With r²SCAN, we obtain for a Ga atom (neighbours O at 1.82, 1.87, 1.94 and 1.97 Å; nearest metal Ga at 2.84 Å; 1.64 Å from the defect) at an O vacancy with one H 2.3 Å away (charge 0; as H on metal; the missing O was bonded to 3 Ga; the metals nearest to the vacant site are Ga at 1.6 Å, Ga at 1.7 Å, Ga at 1.9 Å, Zn at 3.2 Å and Ga at 3.3 Å) in a-Ga-Zn-O (cation ratio Ga:Zn = 5:1) (remark: not checked against measurements; a learned potential made the glass; this method's Ga and In couplings were 30 to 70% too small in two measured radicals; the isotropic part lacks core polarization; this form is never the stable one in HSE06) an isotropic ⁶⁹Ga hyperfine coupling of 684 MHz, a principal ⁶⁹Ga hyperfine value (smallest in size) of 654 MHz, a principal ⁶⁹Ga hyperfine value (middle in size) of 657 MHz and a principal ⁶⁹Ga hyperfine value (largest in size) of 742 MHz.
Calculations on Pd interstitial within a freestanding 2H-MoSe2 monolayer with r²SCAN+rVV10 + SOC (remark: the same atoms are lower as another defect; such values missed their lab check) yield a transition level above valence band (+2/+1) of -0.43 eV, a transition level below conduction band (+2/+1) of 1.89 eV, a transition level relative to the vacuum level (+2/+1) of -5.91 eV, a transition level above valence band (+1/0) of 0.38 eV, a transition level below conduction band (+1/0) of 1.08 eV and a transition level relative to the vacuum level (+1/0) of -5.10 eV.
Calculations on a Pd-for-Zr substitution in monoclinic ZrO2 (net spin 1 μB at charge +1 and 0 μB at charge 0) with HISS (remark: the same atoms are lower as another defect; such values missed their lab check) yield a vertical emission energy if radiative (electron capture at charge +1) of 3.81 eV.
With HSE06 on r²SCAN geometries, we obtain for an O atom (bonded to 2 In and 2 Zn at 1.96 to 2.20 Å) in a-In-Zn-O (cation ratio In:Zn = 1:3) (defect-free, quenched sample 5) (remark: such values missed their lab check; a learned potential made the glass; the sign means little, as η is near 1) a quadrupole coupling C_Q of ¹⁷O of 2.52 MHz.
Calculations on the transition state of the gas-phase abstraction Cu(Me-amd) + Cl → Cu(CH3NC(CH2)NCH3) + HCl (doublet path; Me-amd: N,N'-dimethylacetamidinate) with ωB97X-D3(BJ) yield a magnitude of the imaginary frequency of 1073 cm-1, a C-Cl distance (additional bond between the two reactants) of 2.83 Å, a C-Cl Mayer bond order (additional bond between the two reactants) of 0.13, a total Hirshfeld charge on the first reactant's atoms of 0.19 e and a net spin population on the first reactant's atoms of 0.60.
With HSE06, we obtain for P21/c Hf0.75Zr0.25O2 with 6.25% of the cations replaced by Ti (stress-free, one quasi-random Hf23Zr7Ti2O64 cell) (remark: not checked against measurements) a mean optical permittivity of 4.41.
Calculations on a Be-for-Ga substitution adjacent to an O vacancy in β-Ga2O3 (charge 0, spin 1/2, on the Ga site with 4 O at a mean 1.84 Å and the O site with 3 Ga at a mean 1.91 Å, about Cs symmetry, nucleus: Ga with 6 O at 1.93 to 2.12 Å, 3.08 Å from the atom with the most spin, mean of 2 alike) with HSE06 (remark: this charge is never the stable one; the isotropic part lacks core polarization) yield an isotropic ⁶⁹Ga hyperfine coupling a of 44.1 MHz and an axial ⁶⁹Ga hyperfine coupling b (A∥ = a + 2b) of 0.69 MHz.
Calculations on a Zr atom (in C9H17N2Zr; bonded to 2 N and 5 C, and to 2 O of the surface) of the adsorbed product of the step ZrCp(NMe2)3 → Zr(C5H5)(NMe2)2* + NMe2* on bare monoclinic HfO2(-111) (coverage 0.76 per nm²) with PBEsol ΔSCF on r²SCAN+rVV10 geometries (remark: its lab check passed, but had no case like this; its calibration, in a metal, may not carry over; the product may have lower forms; less sure for a transition metal in a compound) yield a core-level Zr 3d5/2 binding energy (from the vacuum level of the adsorbate-free surface, calibrated to one measured line) of 186.37 eV.
With optB88-vdW//rev-vdW-DF2, we obtain for the reaction NH3* → NH2* + H* on Mo(110) precovered with 12.5 CO per nm² (1.12 nm² cell) (remark: the same calculation in rev-vdW-DF2 missed its lab check on clean surfaces' barriers) a reverse activation barrier from the separately adsorbed products of 1.13 eV.
With PBEsol on HSE06 geometries, we obtain for an Al-for-Hf substitution adjacent to a C-for-O substitution in ZrHfO4 (Pc, #7) (polar orthorhombic phase, Hf and Zr in alternate (001) planes, charge 0, spin 1/2, on the O site with 2 Hf and 1 Zr at a mean 2.11 Å, about C1 symmetry, nucleus: Zr with 7 O at 2.03 to 2.78 Å and 1 C at 2.31 Å, 2.31 Å from the atom with the most spin) a quadrupole coupling eQVzz/h of ⁹¹Zr of 23.4 MHz and a net spin on the atom (in its Voronoi cell) of 0.008 electrons.
Calculations on a Ru-for-Sc substitution in AlSc (Pm-3m, #221) (rich limits set by the pure elements or spontaneous vacancies, ignoring other compounds) with r²SCAN (remark: not checked against measurements; may not be converged with the cell's size) yield a solution energy (Sc-rich, Ru from bulk Ru) of 0.44 eV and a solution energy (Al-rich, Ru from bulk Ru) of -0.55 eV.
Calculations on the reaction AlH3(N(CH3)3)* → AlH2(N(CH3)3)* + H* on Al-terminated θ-CuAl2(001) precovered with 1.1 hfac per nm² (1.83 nm² cell, hfac: hexafluoroacetylacetonate) with RPBE//rev-vdW-DF2 (remark: the clean surface's cell may differ in width) yield an energy of the transition state less that on the clean surface, both relative to the gas of -0.22 eV.